DFT results

| crystal | case | method | remark | VBM depth below vacuum [eV] |
|---|---|---|---|---|
| TiSnF8 | sheet | DFT (r2SCAN) | - | 11.26 |
| Bi₂Te₂Se | two-dimensional crystal, biaxial strain ε∥ = -2% | HSE06@PBE | - | 5.38 |
| BiSb3Se2Te4 | sheet, +1.6% uniaxial strain in its plane, at right angles to a shortest lattice vector | DFT (PBEsol) | - | 5.04 |
| WTe₂ | two-dimensional crystal | PBE+SOC | - | 4.41 |
| AsSbSTe₂ | two-dimensional crystal | DFT (r2SCAN) | doubtful | 5.80 |
| ordered SnS₁.₅Se₀.₅ | two-dimensional crystal, uniaxial strain of +6% parallel to the shortest primitive vector, no Poisson relaxation | hybrid DFT (HSE06) | - | 7.19 |
| InS | two-dimensional crystal, in-plane uniaxial ε = -0.75%, ⊥ shortest lattice translation | DFT (PBEsol) | - | 6.38 |
| MoW3S2Se6 | sheet, -1% biaxial strain in its plane | HSE06@PBE | doubtful | 5.54 |
| BiSbSe2Te | sheet | HSE06@PBE | - | 5.83 |
| ScInS₃ | two-dimensional crystal, with the lattice vectors of BiScS₃ | PBE+D3(BJ) | - | 6.88 |
| PTeAsSe2 | sheet, +3% uniaxial strain in its plane, at right angles to a shortest lattice vector | PW91 | doubtful: the k-points may have missed a band edge, or a crossing of bands | 4.49 |
| ReVS₄ | two-dimensional crystal, with the lattice vectors of MoReS₄ | PBE+SOC | - | 5.61 |
| GaTe | two-dimensional crystal, in-plane uniaxial ε = +1%, ⊥ shortest lattice translation | HSE06@PBE | - | 5.31 |
| MoSeTe | sheet | hybrid DFT (HSE06) | - | 5.36 |
| PtSSe | sheet, +2.4% biaxial strain in its plane | DFT (PBEsol) | doubtful | 6.02 |
| MoSe₂ | two-dimensional crystal, biaxial strain ε∥ = +1% | DFT (PBEsol) | - | 5.41 |
| Mn₂AsPS₆ | two-dimensional crystal | HSE03 | doubtful | 5.35 |
| WMoSe4 | sheet, +2% biaxial strain in its plane | PBE+SOC | - | 5.18 |
| BiSbTe₃ | two-dimensional crystal, biaxial strain ε∥ = +0.75% | DFT (PBEsol) | - | 5.22 |
| In4Se3S | sheet | HSE06@PBE | doubtful | 6.50 |
| GeTe | two-dimensional crystal, biaxial strain ε∥ = +1% | DFT (PBEsol) | - | 4.20 |
| Al₂BeS₄ | two-dimensional crystal | SCAN | - | 5.38 |
| SbNbC₂ | two-dimensional crystal | DFT (PBE) | doubtful | 5.90 |
| Bi₂MnTe₄ | two-dimensional crystal | TPSS | - | 4.87 |